DFT results

LDA predicts that ScPtGa (No. 187) has a density of states within about 0.2 eV of the Fermi level of 0.565 states/eV per atom and a mean Fermi velocity of 4.632 10⁵ m/s.

Stillinger-Weber (force field) gives HgTe (F-43m) (-2.4% biaxial strain in the (001) plane) a lowest optical phonon at the zone centre (negative if imaginary) of 172.0 cm⁻¹.

PET-OMat-S (machine-learned potential) predicts that MnAl5 (No. 38) has a volume of 14 Å³/atom.

As measured, unstrained In2S3 (β, I41/amd) has a band gap of 2.1 eV (indirect). LDA predicts that In2S3 (indium sulphide) (No. 12) (in the Sn2S3 lattice) has a calculated band gap of 0.2 eV.

r2SCAN gives Ag3As11 (No. 8) ((001)-plane biaxial strain: +2%) a volume of 26 Å³/atom.

EAM (force field) gives AlTaW4 (No. 65) a lowest optical phonon at the zone centre (negative if imaginary) of 109.9 cm⁻¹.

r2SCAN50 gives NiGeO3 (No. 161) (remark: not the ground state) a volume of 9 Å³/atom.

vdW-DF-cx gives Ba2AgO3 (No. 71) a density of states within about 0.2 eV of the Fermi level of 0.108 states/eV per atom.